decomposition of surface-bound CF2C(O)CCO to surface-bound CFC(O)CCO and fluorine adatom on Cu(111) / rev-vdW-DF2 / C-F separation at the saddle point for the dissociating bond 2.15 Å / rigid-slab imaginary frequency at the first-order saddle point, given as a positive number 198 cm^-1 / net Bader charge on the adsorbate in the activated complex -1.09 e / ZPE correction to Ea,fwd -0.05 eV
decomposition of surface-bound CFC(O)O to surface-bound CC(O)O and fluorine adatom on Ru(0001) / rev-vdW-DF2 / C-F separation at the saddle point for the dissociating bond 1.88 Å / rigid-slab imaginary frequency at the first-order saddle point, given as a positive number 325 cm^-1 / net Bader charge on the adsorbate in the activated complex -1.25 e / ZPE correction to Ea,fwd -0.05 eV
CCCC(CF2)O* → CCCC(CF)O* + F* on the Al-terminated θ-CuAl2(001) surface / rev-vdW-DF2 / C-F separation at the saddle point for the dissociating bond 1.85 Å / rigid-slab imaginary frequency at the first-order saddle point, given as a positive number 212 cm^-1 / net Bader charge on the adsorbate in the activated complex -3.76 e / ZPE correction to Ea,fwd -0.05 eV
the reaction CH3F* → CH3* + F* on Ir(211) / rev-vdW-DF2 / C-F separation at the saddle point for the dissociating bond 2.02 Å / rigid-slab imaginary frequency at the first-order saddle point, given as a positive number 486 cm^-1 / net Bader charge on the adsorbate in the activated complex -0.21 e / ZPE correction to Ea,fwd -0.10 eV